First-principles data

Q: What does PET-OMat-S+D3(BJ) (machine-learned potential) give for Y<sub>2</sub>Sc<sub>2</sub>InN<sub>5</sub> in C2/m?
A: The volume is 13 Å³/atom.

Task: estimate the r²SCAN+rVV10 result for GaAl<sub>3</sub>PSb<sub>3</sub> in Pm.
Answer: calculated band gap 0.7 eV

Q: What does PBEsol give for N substituting for O (site 3 of 3) in β-Ga2O3 in C2/m (5.56% N)?
A: The net spin moment of the cell is 1 μB and the largest spin moment on one atom is 0.560 μB.

Task: estimate the SevenNet-0 (machine-learned potential) result for a neutral F self-interstitial (F<sub>i</sub>) in PbFCl in Pmmn (-2% biaxial (100) strain, 24-atom supercell, elemental reference states).
Answer: formation energy -0.6 eV

Q: What does PET-OMAD-S+D3(BJ) (machine-learned potential) give for In<sub>8</sub>Se<sub>7</sub>S in Pm?
A: The shear modulus (Hill average) is 15.76 GPa, the Young's modulus (Hill average) is 41.12 GPa and the Poisson's ratio (Hill average) is 0.304.

Q: What does PBEsol give for a (010)-oriented Fe<sub>3</sub>Co surface in Cmmm (7.9 Å slab)?
A: The magnetic moment is 2.4 μB/atom.

Q: What does LDA give for Au on the Pb site (Au<sub>Pb</sub>) in cotunnite PbF<sub>2</sub> (1 of 8 replaced)?
A: The substitution energy is 5.4 eV.

Q: What does PBE give for Se on the Cl site (Se<sub>Cl</sub>) (site 2 of 3) in Na<sub>4</sub>AgCl<sub>5</sub> in Immm (1 of 15 replaced)?
A: The calculated widest gap near the Fermi level is 2.270 eV and the calculated gap between filled and empty levels is 0.162 eV.

Q: What does MACE-MPA-0 (machine-learned potential) give for Ti<sub>4</sub>NbRu<sub>5</sub> in P4/m?
A: The shear modulus (Hill average) is 81.56 GPa, the Young's modulus (Hill average) is 218.1 GPa, the elastic constant C11 is 333.9 GPa, the elastic constant C12 is 176.7 GPa, the elastic constant C13 is 158.3 GPa and the elastic constant C33 is 352.4 GPa.

Q: What does r2SCAN give for Zn on the Al site (Zn<sub>Al</sub>) in YIrAl in Imma (25% Zn doping)?
A: The density of states within about 0.4 eV of the Fermi level is 0.564 states/eV per atom.

Task: estimate the PBE result for a (11-20)-oriented TiHfCN surface in R3m (6.3 Å slab).
Answer: surface energy 3.0 J/m2

Task: estimate the PBE result for a (110)-oriented HfSiO<sub>4</sub> surface in F-43m (8.7 Å slab).
Answer: ionization potential 5.9 eV

Q: What does HSEsol give for the (100) surface of LaSbOSe2 in P4/nmm (6.1 Å film)?
A: The work function is 4.2 eV.

Task: estimate the PBE result for Fe3CoNi2 in P4/mmm (under +1% of biaxial strain in the (001) plane).
Answer: density of states within about 0.4 eV of the Fermi level 0.964 states/eV per atom, spin polarisation near the Fermi level -49.56 % and largest spin moment on one atom 2.689 μB

Task: estimate the vdW-DF-cx result for a (100)-oriented O'3-NaNiO<sub>2</sub> surface (10.0 Å slab).
Answer: largest spin moment on one atom 0.713 μB

Q: What does PET-OMat-S (machine-learned potential) give for CsRbCl<sub>2</sub> in P4/mmm (remark: without LO-TO splitting)?
A: The highest zone-center phonon is 119 cm-1.

Task: estimate the LDA result for the (11-20) surface of CSi2 in P3m1 (8.0 Å film) (remark: doubtful: it includes the strain energy of another functional's geometry).
Answer: surface energy 1.7 J/m2

Task: estimate the r2SCAN result for a neutral Cs vacancy in CsSb2S4 in P-1 (28-atom cell, from the pure elements) (remark: doubtful: it includes the strain energy of another functional's geometry).
Answer: formation energy 3.6 eV

Q: What does PBEsol give for Sc<sub>3</sub>In<sub>2</sub>GaN<sub>6</sub> in C2/m?
A: The bulk modulus is 201 GPa.

Task: estimate the PET-MAD-S 1.6 (machine-learned potential) result for the (100) surface of Nb2GeSe in Imm2 (6.9 Å film).
Answer: surface energy 2.0 J/m2

Q: What does PBEsol give for a (100)-oriented anti-Ruddlesden–Popper Ca<sub>4</sub>As<sub>2</sub>O surface in I4/mmm (9.0 Å slab)?
A: The electron affinity is 2.3 eV.

Q: What does PBEsol give for a (10-10)-oriented Ba<sub>3</sub>Al<sub>3</sub>SiGe<sub>2</sub> surface in R32 (6.6 Å slab) (remark: doubtful: it includes the strain energy of another functional's geometry)?
A: The surface energy is 0.9 J/m2.

Q: What does PBE give for a (100)-oriented LaScSi surface in I4/mmm (4.3 Å slab)?
A: The mean distance to the nearest neighbour is 2.803 Å, the distance between the film's outermost nuclei is 3.008 Å and the shortest distance between two atoms is 2.653 Å.

Q: What does PET-OMat-S (machine-learned potential) give for a freestanding sheet of PtPBr in P3m1 (1-layer-thick film) (remark: doubtful: it includes the strain energy of another functional's geometry)?
A: The formation energy is -0.3 eV/atom.

Task: estimate the PBEsol result for a (001)-oriented CuTaS<sub>3</sub> surface in Pnma (11.7 Å slab).
Answer: mean distance to the nearest neighbour 2.264 Å, distance between the film's outermost nuclei 9.631 Å and shortest distance between two atoms 2.244 Å

Task: estimate the PBEsol result for AuNiPdSn in P3m1.
Answer: formation energy -0.1 eV/atom

Task: estimate the r²SCAN+D3(BJ) result for a freestanding sheet of α-Bi<sub>2</sub>Se<sub>3</sub> (3L).
Answer: cleavage energy 0.3 J/m2

Q: What does PBE+D3(BJ) give for As(S) (next to 3 V) in WVS4 in P-6m2 (dopant: As, 25%)?
A: The density of states within about 0.4 eV of the Fermi level is 0.429 states/eV per atom, the spin polarisation near the Fermi level is 15.73 %, the net spin moment of the cell is 0.366 μB and the largest spin moment on one atom is 0.360 μB.

Q: What does PBE give for a (110)-oriented B2 CoTi surface in Pm-3m (8.4 Å slab)?
A: The work function is 4.1 eV.

Task: estimate the MACE-MPA-0 (machine-learned potential) result for CoCuAl<sub>2</sub> in P4/mmm (remark: without LO-TO splitting).
Answer: highest zone-center phonon 346 cm-1

Q: What does LDA give for the (11-20) surface of WSiC2 in P63mc (7.8 Å film) (remark: doubtful: it includes the strain energy of another functional's geometry)?
A: The surface energy is 2.4 J/m2.

Q: What does WC give for B20 CrSi?
A: The calculated band gap is 0.0 eV.
In the lab, it shows a band gap of 0 eV (metallic, no gap).